First-principles data

Task: estimate the r2SCAN+rVV10 result for the reaction O-H* + SiHMe(OEt)2 → O-SiHMe(OEt)* + EtOH (first ligand exchange) on amorphous SiO2 with 4.1 OH per nm² (1.45 nm² cell) (remark: one patch of a glass that a learned potential made).
Answer: Bader charge of the reacting H atom at the transition state 0.64 e and Bader charge of the reacting Si atom at the transition state 3.08 e